With LAK on r2SCAN geometries, we obtain for an In atom (bonded to 6 O; 3.76 Å from the defect) (the lower in coupling of 2 such) at an O vacancy holding two H (charge 0; as two H on metals; the missing O was bonded to 4 In; nearest metals In at 2.1 Å, In at 2.2 Å, In at 2.4 Å, In at 2.6 Å and In at 3.8 Å) in amorphous mixed oxide of indium, gallium and zinc in the atomic proportions 3:1:1 (remark: such values missed their lab check, which had only other elements; a learned potential made the glass; the structure isn't a minimum in HSE06) a quadrupole coupling C_Q of ¹¹⁵In of -248 MHz.
Calculations on an In atom (bonded to 5 O; to 6 O without the defect; 2.45 Å from the defect) at an O vacancy holding one H (charge +1; as H on metal; the missing O was bonded to 2 In and 1 Ga; nearest metals In at 1.9 Å, Ga at 2.0 Å, In at 2.5 Å, In at 3.4 Å and In at 3.4 Å) in amorphous ternary oxide containing indium and gallium in a mole ratio of 2 to 1 with LAK on r2SCAN geometries (remark: such values missed their lab check, which had only other elements; a learned potential made the glass) yield a quadrupole coupling C_Q of ¹¹⁵In of 291 MHz.
With HSE06 on r2SCAN geometries, we obtain for an In atom (bonded to 5 O; 2.83 Å from the defect) at an O vacancy (charge +2; the missing O was bonded to 3 In and 1 Zn; nearest metals In at 2.3 Å, In at 2.5 Å, In at 2.6 Å, In at 2.8 Å and Zn at 2.9 Å) in amorphous In-Zn oxide (In:Zn = 2:1) (remark: such values missed their lab check, which had only other elements; a learned potential made the glass; includes a lasting rearrangement of the glass) a quadrupole coupling C_Q of ¹¹⁵In of 176 MHz.
Calculations on an In atom (bonded to 6 O; 3.31 Å from the defect) at interstitial H (charge -1; as H on metal; nearest metals Zn at 1.7 Å, Zn at 1.9 Å, Zn at 2.5 Å, Zn at 2.8 Å and Zn at 3.1 Å) in amorphous mixed oxide of indium, gallium and zinc in the atomic proportions 2:1:3 with HSE06 on r2SCAN geometries (remark: such values missed their lab check, which had only other elements; a learned potential made the glass; usually not the lowest form at this charge; includes a lasting rearrangement of the glass) yield a quadrupole coupling C_Q of ¹¹⁵In of -124 MHz.
With DFT-r2SCAN, we obtain for an In atom (bonded to 5 O and 1 H; to 6 O without the defect; 1.99 Å from the defect) at interstitial H (charge -1; as H on metal; nearest metals In at 1.9 Å, In at 2.0 Å, In at 2.9 Å, In at 3.1 Å and In at 3.3 Å) in amorphous ternary oxide containing indium and zinc in a mole ratio of 5 to 1 (remark: such values missed their lab check, which had only other elements; a learned potential made the glass; usually not the lowest form at this charge; includes a lasting rearrangement of the glass) a quadrupole coupling C_Q of ¹¹⁵In of -161 MHz and a field-gradient asymmetry η of 0.78.
Calculations on an In atom (bonded to 5 O; 3.86 Å from the defect) at an O vacancy holding two H (charge 0; as two H on metals; the missing O was bonded to 2 Ga and 1 Zn; nearest metals Ga at 1.6 Å, Ga at 2.1 Å, Zn at 2.1 Å, Ga at 3.2 Å and In at 3.5 Å) in amorphous mixed oxide of indium, gallium and zinc in the atomic proportions 10:1:1 with DFT-r2SCAN (remark: such values missed their lab check, which had only other elements; a learned potential made the glass; includes a lasting rearrangement of the glass) yield a quadrupole coupling C_Q of ¹¹⁵In of -233 MHz and a field-gradient asymmetry η of 0.46.
Calculations on an In atom (bonded to 6 O at 2.11 to 2.44 Å) in amorphous mixed oxide of indium, gallium and zinc in the atomic proportions 3:2:1 (pristine structure from quench run 5) with r2SCAN with semicore states (remark: such values missed their lab check, which had only other elements; a learned potential made the glass) yield a quadrupole coupling C_Q of ¹¹⁵In of 230 MHz.
With LAK on r2SCAN geometries, we obtain for an In atom (bonded to 6 O at 2.13 to 2.23 Å) (the lower in coupling of 2 such) in amorphous-phase In$_{2}$O$_{3}$ (pristine structure from quench run 6) (remark: such values missed their lab check, which had only other elements; a learned potential made the glass) a quadrupole coupling C_Q of ¹¹⁵In of 143 MHz.
Calculations on an In atom (neighbours O at 2.05, 2.05, 2.14, 2.27 and 2.50 Å; nearest metal Ga at 3.12 Å; 2.28 Å from the defect) at an O vacancy (charge +2; the missing O was bonded to 2 In, 1 Ga and 1 Zn; nearest metals In at 2.3 Å, In at 2.6 Å, Zn at 2.7 Å, Ga at 2.7 Å and In at 3.4 Å) in amorphous mixed oxide of indium, gallium and zinc in the atomic proportions 2:3:1 with DFT-r2SCAN (remark: such values missed their lab check, which had only other elements; a learned potential made the glass) yield a quadrupole coupling C_Q of ¹¹⁵In of -272 MHz and a field-gradient asymmetry η of 0.86.
Calculations on an In atom (bonded to 5 O; 2.05 Å from the defect) at an O vacancy (charge 0; the missing O was bonded to 2 In and 1 Ga; nearest metals Ga at 1.4 Å, In at 2.0 Å, In at 2.0 Å, Ga at 3.1 Å and Zn at 3.1 Å) in low-density a-InGaZnO$_{4}$ (ρ = 4.75 g/cm³) with LAK on r2SCAN geometries (remark: such values missed their lab check, which had only other elements; a learned potential made the glass) yield a quadrupole coupling C_Q of ¹¹⁵In of 202 MHz.
With LAK on r2SCAN geometries, we obtain for an In atom (bonded to 6 O at 2.04 to 2.30 Å) in amorphous mixed oxide of indium, gallium and zinc in the atomic proportions 2:1:2 (pristine structure from quench run 5) (remark: such values missed their lab check, which had only other elements; a learned potential made the glass) a quadrupole coupling C_Q of ¹¹⁵In of -144 MHz.